1. AlIrZr (P$\bar{6}$2m), constrained to the ZrIrSn lattice: HSE electronic density of states near the Fermi level (within about 0.2 eV) 0.500 states/eV per atom
2. MgCdCo2Ni2In2 (P-4m2), at 2 GPa: GGA-PBEsol magnetization M 0.11 μB per atom
3. Al$_2$As$_3$Ga$_2$N (P$\bar{4}$m2): TM volume per atom 19.4 A^3/atom
4. CoCu$_3$ (Cmcm), moments aligned in the same direction: GGA-PBEsol calculated band gap 0.00 eV
5. AgHfRhSn (F$\bar{4}$3m), constrained to the TiRhAgSn lattice: BLYP electronic density of states near the Fermi level (within about 0.2 eV) 0.341 states/eV per atom, average Fermi velocity 3.287 10⁵ m/s
6. SnTaSTe3 (P3m1): DFT-LDA electronic density of states near the Fermi level (within about 0.2 eV) 0.856 states/eV per atom
7. AsFeMn$_2$ (F$\bar{4}$3m), -1% uniaxial strain parallel to [111]: GGA-PBEsol volume per atom 11.1 A^3/atom
8. PtTa$_8$ (I4/mmm): WC electronic density of states near the Fermi level (within about 0.2 eV) 0.768 states/eV per atom